crystal  space group  theory  remark  result
ordered InP0.25As0.75  P-43m, No. 215  DFT (r2SCAN)  -  lowest ω_opt(Γ) (< 0 if imaginary) 55.73 1/cm
SrAl6HfO12  C2  HSE06@PBE  -  calculated VBM–CBM gap 5.17 eV
Hf2Ru3N5  I4/mmm, No. 139  DFT-PBEsol  -  average DOS within approximately ±0.2 eV of the Fermi level 0.612 states/eV per atom; spin polarisation of the electronic states near the Fermi level -19.39 %; largest atomic spin magnetic moment 0.482 Bohr magnetons
ScTaO4  I-4m2  DFT-PBE  doubtful  average electron effective mass 0.50 m_e